Computed values

At the BEEF-vdW on rescaled rev-vdW-DF2 geometries level, As_Ti defect at a depth of 4.2 Å in Si-terminated C49-TiSi₂(021) (setting with a < c < b) (remark: the same calculation in rev-vdW-DF2 missed its lab check on pure metals; the real surface would probably be partly covered by its own adatoms) shows a formation energy of substitutional As at the Ti site relative to AsH₃(g) − 3/2 H₂(g) and Ti(s) of 4.02 eV.